Calculated properties

According to DFT-PBEsol, a Gd substitutional on Y (Gd$_{\mathrm{Y}}$) in NiPt$_{3}$Y$_{2}$Ge$_{4}$ (space group C222) (substituted fraction x = 1/6) (remark: doubtful: the k-mesh, or the interpolation on it, may be too coarse) has a lattice constant a of 5.865 Å, a lattice constant b of 5.880 Å and a lattice constant c of 10.23 Å.
According to DFT (r2SCAN), Sr substituting for Y in YMnNi4 (space group F-43m) (1 in 4) has a lattice constant a of 6.925 Å, a mean distance from the doped site to its 16 nearest neighbours of 2.953 Å and a change in volume per atom of 1.601 %.
According to DFT (r2SCAN), TaSr$_{3}$LiO$_{6}$ (space group R$\bar{3}$c) has a lattice constant a of 9.811 Å and a lattice constant c of 11.18 Å.
According to hybrid DFT (HSE06), Al$_{5}$P$_{3}$As$_{2}$ (space group C2) has a lattice constant a of 12.42 Å, a lattice constant b of 5.557 Å and a lattice constant c of 8.783 Å.
At the DFT (r2SCAN) level, Te substituting for P (site 2 of 2) in Ga3PAs2 (space group P3m1) (16.7% Te) shows a lattice constant a of 4.001 Å, a lattice constant c of 19.48 Å, a mean distance from the doped site to its 4 nearest neighbours of 2.697 Å and a change in volume per atom of 2.837 %.
At the DFT (r2SCAN) level, Cu2AgIn2Sn (space group P-4m2) shows a lattice constant a of 4.430 Å, a lattice constant c of 6.123 Å, a density of 8.062 g/cm³, a mean distance to the nearest neighbour of 2.689 Å and a mean distance from Cu to its 8 nearest neighbours of 2.692 Å.
At the DFT-PBEsol level, Co$_{7}$Ge$_{4}$ (space group P$\bar{6}$m2) shows a lattice constant a of 3.920 Å and a lattice constant c of 9.748 Å.
According to DFT (r2SCAN), Ni$_{2}$CoMoSi$_{5}$ (space group I$\bar{4}$m2) has a lattice constant a of 3.763 Å, a lattice constant c of 16.91 Å, a density of 5.726 g/cm³, a mean distance to the nearest neighbour of 2.310 Å and a shortest distance between two atoms of 2.261 Å.
According to DFT (r2SCAN), a Pb substitutional on Bi (Pb$_{\mathrm{Bi}}$) in HfBi$_{2}$FeO$_{6}$ (space group P2$_{1}$/c) (substituted fraction x = 1/8) has a lattice constant a of 5.601 Å, a lattice constant b of 5.900 Å, a lattice constant c of 9.657 Å, a mean distance from the doped site to its 3 nearest neighbours of 2.473 Å and a change in volume per atom of 0.029 %.
According to DFT-PBEsol, a Tl substitutional on Ga (Tl$_{\mathrm{Ga}}$) (4-fold site) in SnGa$_{3}$Ni$_{4}$Sr$_{2}$ (space group C222) (substituted fraction x = 1/9) has a lattice constant a of 6.086 Å, a lattice constant b of 6.129 Å, a lattice constant c of 9.778 Å, a mean distance from the doped site to its 4 nearest neighbours of 2.680 Å and a change in volume per atom of 1.681 %.
According to DFT (r2SCAN), Ti$_{2}$ZrHfN$_{4}$ (space group R$\bar{3}$m) has a lattice constant a of 3.124 Å and a lattice constant c of 30.37 Å.
According to DFT (r2SCAN), InNiCoZr (space group F$\bar{4}$3m) has a lattice constant a of 6.300 Å, a density of 8.597 g/cm³, a mean distance to the nearest neighbour of 2.728 Å and a mean distance from Zr to its 8 nearest neighbours of 2.728 Å.
According to DFT (r2SCAN), Cd2Hg2SeTe3 (space group Amm2) has a lattice constant a of 4.578 Å, a lattice constant b of 9.152 Å and a lattice constant c of 12.90 Å.
According to DFT (r2SCAN), In$_{6}$Se$_{3}$S$_{2}$ (space group C2/m) has a lattice constant a of 6.948 Å, a lattice constant b of 4.011 Å and a lattice constant c of 20.50 Å.
At the DFT-PBEsol level, an As substitutional on Te (As$_{\mathrm{Te}}$) (3-fold site) in In$_{2}$Te$_{3}$ (space group Cm) (substituted fraction x = 1/21) shows a lattice constant a of 7.492 Å, a lattice constant b of 13.04 Å, a lattice constant c of 4.296 Å, a mean distance from the doped site to its 3 nearest neighbours of 2.621 Å and a change in volume per atom of -1.724 %.
According to DFT (r2SCAN), a Cu substitutional on Au (Cu$_{\mathrm{Au}}$) in Au$_{2}$NiSc$_{3}$ (space group P4/mmm) (substituted fraction x = 1/8) has a lattice constant a of 3.274 Å, a lattice constant c of 10.03 Å, a mean distance from the doped site to its 14 nearest neighbours of 3.054 Å and a change in volume per atom of -1.031 %.